{"compound": "Zr4TaN4", "space_group": "I4/m", "method": "r2SCAN+SOC", "density of electronic states g(E) within roughly 0.2 eV on either side of the Fermi level [states/eV per atom]": 0.281}
{"compound": "CaPdBi", "system": "slab cut parallel to the (100) plane, with a thickness of about 11 Å, orientation given in the ordered crystal's own axes", "method": "DFT-PBEsol", "density of electronic states g(E) within roughly 0.2 eV on either side of the Fermi level [states/eV per atom]": 0.489}
{"compound": "Ir2Rh3", "space_group": "P2_1/m, No. 11", "system": "(010) slab, film 7.6 angstroms in thickness", "method": "WC", "density of electronic states g(E) within roughly 0.2 eV on either side of the Fermi level [states/eV per atom]": 1.727}
{"compound": "PdCuSn2", "space_group": "P-3m1, No. 164", "system": "(11-20) slab, film 6.1 angstroms in thickness", "method": "DFT (r2SCAN)", "density of electronic states g(E) within roughly 0.2 eV on either side of the Fermi level [states/eV per atom]": 0.398}
{"compound": "Y2Ni3Cu", "space_group": "P6_3/mmc, No. 194", "system": "(10-10) slab, film 8.8 angstroms in thickness", "method": "r2SCAN+rVV10", "density of electronic states g(E) within roughly 0.2 eV on either side of the Fermi level [states/eV per atom]": 0.684}
{"compound": "FePd2Cu", "system": "slab cut parallel to the (100) plane, thickness ≈ 8 Å, indexed as {110} in the underlying tetragonal cell, Ni substituted for the outermost Cu", "method": "DFT-PBEsol", "density of electronic states g(E) within roughly 0.2 eV on either side of the Fermi level [states/eV per atom]": 0.961, "DOS spin polarization near EF [%]": -62.32, "max. atomic spin moment ms [Bohr magnetons]": 3.317}
{"compound": "Zr2Ni4ZnAl", "space_group": "P-3m1, No. 164", "system": "(10-10) slab, film 7.0 angstroms in thickness", "method": "DFT (LDA)", "density of electronic states g(E) within roughly 0.2 eV on either side of the Fermi level [states/eV per atom]": 0.689}
{"compound": "CaPd4P2", "space_group": "P4_2/mnm, No. 136", "system": "(001) slab, film 3.7 angstroms in thickness", "method": "rev-vdW-DF2", "density of electronic states g(E) within roughly 0.2 eV on either side of the Fermi level [states/eV per atom]": 0.491}
{"compound": "La3ZnIn2", "space_group": "P-3m1, No. 164", "system": "(10-10) slab, film 14.1 angstroms in thickness", "method": "SCAN+rVV10", "density of electronic states g(E) within roughly 0.2 eV on either side of the Fermi level [states/eV per atom]": 0.878}
{"compound": "NdRh2B2C", "space_group": "I4/mmm", "method": "PBEsol+U", "density of electronic states g(E) within roughly 0.2 eV on either side of the Fermi level [states/eV per atom]": 1.063, "DOS spin polarization near EF [%]": 62.64, "max. atomic spin moment ms [Bohr magnetons]": 3.078}
{"compound": "Ti3Ge", "space_group": "Cmcm, No. 63", "system": "(001) slab, film 9.1 angstroms in thickness", "method": "DFT (LDA)", "density of electronic states g(E) within roughly 0.2 eV on either side of the Fermi level [states/eV per atom]": 1.368}
{"compound": "TaAu5", "space_group": "Amm2", "system": "(010) surface, 4.2 Å film", "method": "DFT (LDA)", "density of electronic states g(E) within roughly 0.2 eV on either side of the Fermi level [states/eV per atom]": 0.561}
{"compound": "LaGa2Si2", "space_group": "P-3m1, No. 164", "method": "rev-vdW-DF2", "density of electronic states g(E) within roughly 0.2 eV on either side of the Fermi level [states/eV per atom]": 0.400}
{"compound": "WRuGe2", "space_group": "Fm-3m, No. 225", "method": "hybrid DFT (HSE06)", "density of electronic states g(E) within roughly 0.2 eV on either side of the Fermi level [states/eV per atom]": 0.975, "average electron speed at the Fermi level [10⁵ m/s]": 4.170}
{"compound": "Eu5Pd2", "space_group": "C2/c, No. 15", "system": "(100) slab, film 8.2 angstroms in thickness", "method": "DFT-PBEsol", "density of electronic states g(E) within roughly 0.2 eV on either side of the Fermi level [states/eV per atom]": 2.047, "DOS spin polarization near EF [%]": 79.02, "max. atomic spin moment ms [Bohr magnetons]": 6.937}
{"compound": "CuZnBi", "space_group": "Cmcm, No. 63", "method": "r2SCAN+D3(BJ)", "density of electronic states g(E) within roughly 0.2 eV on either side of the Fermi level [states/eV per atom]": 0.260}
{"compound": "YGa6", "space_group": "P4/nbm, No. 125", "system": "(101) slab, film 11.6 angstroms in thickness", "method": "DFT-PBEsol", "remark": "doubtful", "density of electronic states g(E) within roughly 0.2 eV on either side of the Fermi level [states/eV per atom]": 0.307}
{"compound": "AgCu6", "space_group": "Immm, No. 71", "system": "(100) slab, film 3.9 angstroms in thickness", "method": "HISS", "density of electronic states g(E) within roughly 0.2 eV on either side of the Fermi level [states/eV per atom]": 0.242}
{"compound": "TaPt", "space_group": "Cmcm, No. 63", "method": "DFT-PBEsol", "density of electronic states g(E) within roughly 0.2 eV on either side of the Fermi level [states/eV per atom]": 0.918, "average electron speed at the Fermi level [10⁵ m/s]": 3.340}
{"compound": "zirconium monogermanide (ZrGe)", "space_group": "Cmcm, No. 63", "system": "(010) slab, film 5.0 angstroms in thickness", "method": "DFT-PBEsol", "density of electronic states g(E) within roughly 0.2 eV on either side of the Fermi level [states/eV per atom]": 0.484}
{"compound": "BaCuSn", "space_group": "P4/nmm, No. 129", "method": "DFT-PBEsol", "density of electronic states g(E) within roughly 0.2 eV on either side of the Fermi level [states/eV per atom]": 0.614, "GH [GPa]": 16.82, "Hill-averaged Young's modulus [GPa]": 43.55, "C11 [GPa]": 82.20, "C12 [GPa]": 18.78, "C13 [GPa]": 19.19}
{"compound": "CaPt3P", "space_group": "I4mm", "method": "rev-vdW-DF2", "density of electronic states g(E) within roughly 0.2 eV on either side of the Fermi level [states/eV per atom]": 0.595}
{"compound": "V4MoPt5", "space_group": "P4/mmm, No. 123", "method": "HSE12", "density of electronic states g(E) within roughly 0.2 eV on either side of the Fermi level [states/eV per atom]": 0.413}
{"compound": "Sn4BiTe5", "space_group": "I4/m, No. 87", "system": "(110) slab, film 21.1 angstroms in thickness", "method": "r2SCAN+SOC", "remark": "doubtful", "density of electronic states g(E) within roughly 0.2 eV on either side of the Fermi level [states/eV per atom]": 0.254}
{"compound": "BaMg2Si2", "space_group": "I4/mmm, No. 139", "system": "(100) slab, film 9.2 angstroms in thickness", "method": "vdW-DF-cx", "density of electronic states g(E) within roughly 0.2 eV on either side of the Fermi level [states/eV per atom]": 0.228}
{"compound": "NiPS", "space_group": "P2_1/c, No. 14", "system": "(010) slab, film 8.2 angstroms in thickness", "method": "DFT (r2SCAN)", "density of electronic states g(E) within roughly 0.2 eV on either side of the Fermi level [states/eV per atom]": 0.399}
{"compound": "BaAu3Si", "space_group": "R3m, No. 160", "system": "(11-20) slab, film 13.5 angstroms in thickness", "method": "HSE03", "remark": "doubtful: the cells may differ in a second way, such as a distortion that only some of them made, so their differences needn't come from the stated change", "density of electronic states g(E) within roughly 0.2 eV on either side of the Fermi level [states/eV per atom]": 0.379}
{"compound": "Zr4CN3", "space_group": "P4/mmm, No. 123", "system": "(110) slab, film 4.6 angstroms in thickness", "method": "r2SCAN+D3(BJ)", "density of electronic states g(E) within roughly 0.2 eV on either side of the Fermi level [states/eV per atom]": 0.454}
{"compound": "Ti4AuAsN2", "space_group": "P-6m2, No. 187", "method": "DFT (r2SCAN)", "density of electronic states g(E) within roughly 0.2 eV on either side of the Fermi level [states/eV per atom]": 0.429}
{"compound": "V3Ru", "space_group": "Fm-3m, No. 225", "system": "(110) slab, film 6.3 angstroms in thickness", "method": "hybrid DFT (HSE06)", "density of electronic states g(E) within roughly 0.2 eV on either side of the Fermi level [states/eV per atom]": 0.729}
{"compound": "Zr2TaS6", "space_group": "C2/m", "system": "sheet, 2 layers", "method": "r2SCAN+D3(BJ)", "density of electronic states g(E) within roughly 0.2 eV on either side of the Fermi level [states/eV per atom]": 0.333}
{"compound": "L10 CoNi", "space_group": "P4/mmm, No. 123", "system": "(110) slab, film 6.9 angstroms in thickness", "method": "DFT-PBEsol", "density of electronic states g(E) within roughly 0.2 eV on either side of the Fermi level [states/eV per atom]": 1.319, "DOS spin polarization near EF [%]": -71.20, "max. atomic spin moment ms [Bohr magnetons]": 1.921}